First-principles data

* isolated Fe atom on substrate-free 1H-NbS2 single layer with a through-thickness S divacancy, one S atom missing from each face at the same lateral site: rev-vdW-DF2 (remark: not checked against measurements; assumes that the spin changes freely) cross-layer diffusion barrier starting at the landing site 1.64 eV
* the aqueous cleavage of the Si-N bond of Si(NHSiH3)2F-NHSiH3 (a cluster model of silicon nitride) by water (helped by HF), 3 further explicit waters, etchant at 1 mol/L, associative path: ωB97M-V/SMD//B3LYP-D4 (remark: this method missed its lab check) G(reactant complex) − G(separated reactants) at 25 °C 30.2 kJ/mol, ΔG of TS1 for Si-O bond formation at 25 °C with respect to the separate reactants 50.5 kJ/mol, Gibbs energy change from the separated reactants to the first intermediate (adduct) at 25 °C 45.0 kJ/mol, ΔG(separated reactants → TS2) at 25 °C with 2 H transfers in TS2 58.5 kJ/mol, G(INT2, adduct) − G(separated reactants) at 25 °C 18.8 kJ/mol, free energy of adduct intermediate IM3 with respect to the isolated reactants at 25 °C 21.9 kJ/mol
* Ge-Si bond oxidation in an aqueous medium with H2O2 as the oxidizing agent (SiGe represented by a GeH(SiH3)(OH)-SiH3 cluster), stepwise oxidative pathway, 1 M etchant, 3 added explicit waters: ωB97M-V/C-PCM//B3LYP-D4 (remark: this method missed its lab check) ΔG of the product complex vs. separated reactants (25 °C) -431.0 kJ/mol
* Al3Zr (I4/mmm), 0.2 at.% excess Zr, D023 structure: RPBE + transition-state theory with r2SCAN vibrations (remark: the same calculation in r2SCAN missed its lab check on diffusion in compounds; may not be converged with the cell's size; a lower path may exist) Ea of Zr net-transport diffusivity (not tracer) at 300 °C, ∥ c 3.09 eV, log10 of the mass-transport (non-tracer) diffusion coefficient of Zr along the c axis in cm²/s at 100 °C -44.8, log10 of the mass-transport (non-tracer) diffusion coefficient of Zr along the c axis in cm²/s at 300 °C -30.2, log10 of the mass-transport (non-tracer) diffusion coefficient of Zr along the c axis in cm²/s at 400 °C -26.2
* GaN(0001) with three OH and one H2O per four outermost Ga atoms, one on each, surface O atom (bonded to Ga, and to Mo of the adsorbate; 0.1 Å below the adsorbate-free surface's top heavy atom) beside the adsorbed product of the step O-H* + MoO2Cl2 → O-MoO2Cl* + HCl, areal coverage of 0.95 per square nanometer: HSE06 ΔSCF on r2SCAN+rVV10 geometries (remark: its lab check passed, but had no case like this; the slab has an unscreened polarization field; the surface is metastable, as it has a lower form; the slab's own field lowers the top's lines by roughly 0.2 eV against the substrate's; the product may have lower forms) O 1s binding energy (referenced to the vacuum level of the adsorbate-free surface, calibrated to one measured line) 535.03 eV
* α-Al2O3 (R-3c, No. 167), substitutional phosphorus on the aluminum site, defect charge +2, conc. 1E20 cm-3, w/o free-carrier scattering, directional avg.: PBEsol (partly with r2SCAN force constants) + T-matrix and Boltzmann transport (remark: the same calculation in r2SCAN missed its lab check on dopants that give free carriers; the defect's scattering is probably a little low) κ_lat at room temperature with the defect modeled as a pure force-constant perturbation 32.8 W/m-K
* β-Si3N4 (P63/m), interstitial H, charge +1: r²SCAN Bader charge of one N atom 3.3 Å from the defect center -2.31 e
* hydroxylated m-HfO2(001) at a bridging OH coverage of 7.6 nm⁻², surface O atom (bonded to H and 2 Hf; accepting an H bond from O, donating an H bond to O; 0.2 Å below the adsorbate-free surface's top heavy atom) beside reacted acetylacetone (enol) (split into C5H7O2 (on Hf) and H (on O)), areal coverage of 0.95 per square nanometer: PBEsol ΔSCF on r2SCAN+rVV10 geometries (remark: its lab check passed, but had no case like this; other products may be lower) O 1s binding energy (referenced to the vacuum level of the adsorbate-free surface, calibrated to one measured line) 536.32 eV, O 1s binding energy shift relative to the substrate peak 0.91 eV
* bare Ru(0001), reaction HfCl4 → HfCl3* + Cl* at a full inhibitor layer of N,N-dimethylaniline (bound by PhNMe2 → C8H10N* + ½ H2; 1.9 per nm²), less one molecule per cell,, 1.57 nm² cell, gas at 10 Pa: transition-state theory on optB88-vdW//r2SCAN+rVV10 (remark: not checked against measurements; from a constrained structure, not a true saddle; the product can fall back, so it assumes a further step that takes 1 s; with estimated vibrations) log10 of the net turnover frequency in s⁻¹ at 150 °C, neglecting competing reactions -1.1, log10 of the net turnover frequency in s⁻¹ at 250 °C, neglecting competing reactions -0.8, log10 of the net turnover frequency in s⁻¹ at 350 °C, neglecting competing reactions -0.6
* oxygen at the coincidence-lattice interface of copper (111) with the (0001) face of β-phase Si3N4, areal solute density 1/0.50 nm⁻², commensurate 9:1 surface cells, θ = 0°, ε(Si3N4) = -0.3%, -0.3%: r²SCAN (remark: not checked against measurements; an idealized interface, with no sites tried inside the Si3N4; the conductor would break within itself first; the fracture surfaces are metastable; includes a transfer of charge that parted faces wouldn't have) interstitial-solute segregation energy to the Si3N4 fracture surface from bulk copper (negative for favorable segregation) -0.85 eV
* β-ZrF4(100) surface, top Zr atom (originally bonded to 6 F) carrying 2 C2H5 (the surface has 2 F fewer), surface area of 1.54 nm² per cell: r2SCAN+rVV10 Bader charge of the Zr atom 2.50 e, summed ligand Bader charge -0.84 e, Zr atom outward displacement 0.17 Å, shortest Zr–surface bond length 2.10 Å, number of remaining Zr–surface bonds 5
* Si(111)(2×2) + 15.6 H/nm², adsorbed on the bare adatom–rest-atom surface, removal of one surface atom as SiH4(g), surface area of 1.53 nm² per cell: r2SCAN+rVV10 (remark: not checked against measurements; a rebuilt layer, which a real surface needn't reach; an upper bound) energy cost of removal at the easiest site found, with any ligands abstracted from the surface 0.80 eV